a substrate-free ZrO2 film 4 cation layers thick, cut parallel to the (110) plane of the tetragonal P42/nmc crystal (Miller indices referred to a 3.6 × 3.6 × 5.2 Å cell, 2 H2O adsorbed per 26 Å² surface cell on each side) was studied in one-shot HSE06 on r²SCAN+rVV10 orbitals and geometries (remark: the same calculation in r2SCAN+rVV10 missed its lab check), where its surface energy σ (mean of both faces, relative to the crystal and free H2O at 0 K) equals -0.11 J/m^2.

a free-standing HfO2 slab (parent phase: antipolar orthorhombic Pbca, orientation: (001), cation layers: 6) (orientation given for a 10.0 × 5.2 × 5.0 Å bulk cell, each surface with 2 NH in place of 2 O per 52 Å²) was studied in one-shot HSE06 on r²SCAN+rVV10 orbitals and geometries (remark: not checked against measurements), where its surface energy σ (mean of both faces, relative to the crystal and free NH3 and H2O at 0 K) equals 2.11 J/m^2, its total energy referenced to the monoclinic (P21/c) bulk crystal and isolated NH3 and H2O at T = 0 K equals 627.9 meV per cation, its E(parent bulk) − E(monoclinic P21/c bulk) equals 56.9 meV per cation and its E_sub per O replaced by NH (referenced to the clean slab, NH3 consumed, H2O formed, negative if favored) equals 0.578 eV.

an unsupported (-111) nanosheet comprising 2 cationic layers of m-Hf0.5Zr0.5O2 (P21/c) (alternating Hf/Zr layers, 4 substitution(s) of 2 F for one O per 44 Å² cell on each side) was studied in r²SCAN+rVV10 (remark: not checked against measurements; it may have no barrier to the lower form; only metastable), where its surface energy σ (mean of both faces, relative to the crystal and free HF and H2O at 0 K) equals -0.97 J/m^2, its total energy referenced to the monoclinic (P21/c) bulk crystal and isolated HF and H2O at T = 0 K equals -665.2 meV per cation, its reaction energy ΔE_r of the pristine film with HF, releasing H2O, per O replaced by 2 F (negative if favourable) equals -1.615 eV, its ΔE above the lowest-energy configuration found for the same film equals 5 meV per cation, its vacuum-level difference ΔE_vac between the two sides (absolute value) equals 0.55 eV and its ionization energy shift with respect to the bare film (referenced to the bulk band edge, average of both faces) equals 2.93 eV.

a free-standing θ-Al2O3(001) slab (C2/m) with 6 cation layers (indexed on a 11.8 × 2.9 × 5.6 Å cell, 2×1 cell, with 1 × (O replaced by 2 F) on each face per 34 Å² cell) was studied in r²SCAN on r²SCAN+rVV10 geometries (remark: not checked against measurements), where its surface energy σ (mean of both faces, relative to the crystal and free HF and H2O at 0 K) equals 0.83 J/m^2, its energy relative to the bulk α (corundum, R-3c) phase and free HF and H2O at 0 K equals 202.7 meV per cation, its energy of the crystal that it was cut from relative to the bulk α (corundum, R-3c) phase equals 54.6 meV per cation, its reaction energy ΔE_r of the pristine film with HF, releasing H2O, per O replaced by 2 F (negative if favourable) equals -3.566 eV and its vacuum-level difference ΔE_vac between the two sides (absolute value) equals 0.00 eV.

Within r²SCAN+rVV10 on rescaled PBEsol geometries, the (4 4 -1) surface of AlNi (space group Pm-3m) (unreconstructed, vicinal to (110), most stable step-edge termination (PBEsol, mid-range chemical potentials), lowest-coordinated atom 7-fold Al, excess of 0.5 Al atoms per period relative to bulk plus terraces) (remark: not checked against measurements) is found to have a surface energy σ (chemical potentials midway between the pure elements' limits) of 2.15 J/m^2.

Within one-shot HSE06 on r²SCAN+rVV10 orbitals and geometries, an unsupported (001) thin film of brookite-phase TiO2 with 6 cation layers (Miller indices referred to a 9.2 × 5.4 × 5.1 Å cell, 3 H2O adsorbed per 50 Å² surface cell on each side) (remark: the same calculation in r2SCAN+rVV10 missed its lab check) is found to have a surface energy σ (mean of both faces, relative to the crystal and free H2O at 0 K) of 0.09 J/m^2 and an average adsorption energy E_ads per H2O molecule, referenced to the clean slab (negative if favourable) of -0.891 eV.

a (10-11)-oriented Pd2Si surface (space group P-62m) (outer planes as cut: Pd/Pd/Pd/Pd at depths of 0.0/0.3/0.6/1.1 Å) was studied in optB88-vdW//rev-vdW-DF2 (remark: not checked against measurements), where its surface energy σ (at mid-range chemical potentials) equals 1.79 J/m^2.